First-principles data

Calculations on AgGaP2SeS5 (P1) with MACE-MPA-0+D3(BJ) (machine-learned potential) yield an atomic volume of 20.6 Å3/atom.

With PET-MAD-S 1.6 (machine-learned potential), we obtain for ReMo2WB8 (Pm) an atomic volume of 9.1 Å3/atom.

With PBEsol, we obtain for Co5Pd (P-3m1) an atomic volume of 11.3 Å3/atom.

Calculations on FeIr4Rh3 (C2/m) with PBEsol yield an atomic volume of 13.6 Å3/atom.

Calculations on rubidium hydrosulfide (R3m) with r2SCAN+D3(BJ) yield an atomic volume of 25.7 Å3/atom.

Calculations on ScGaN2 (C2/m) with PET-OMAD-S (machine-learned potential) yield an atomic volume of 10.4 Å3/atom.

Calculations on Y4Zr3O12 (R-3) with PBEsol yield an atomic volume of 12.7 Å3/atom.

With PET-OMAD-S (machine-learned potential), we obtain for Hg2SeTe (I-42m) an atomic volume of 31.6 Å3/atom.